Calculated properties

Within N12, Rb₂LiGaF₆ (Fm-3m) (remark: without LO-TO splitting) is found to have an ω_max(Γ) of 508 cm^-1.

Within WC, La₂YO₃ (P-3m1) is found to have a ΔEf of -2.98 eV atom⁻¹.

CuSiAsS (R3m) was studied in r2SCAN meta-GGA (remark: without LO-TO splitting), where its ω_max(Γ) equals 562 cm^-1.

Within M06-SX, Zn₄Sb₂IBr (I-4) (keeping the Zn₄As₂IBr lattice) is found to have a calculated lowest direct band-gap energy E_dir of 2.245 eV.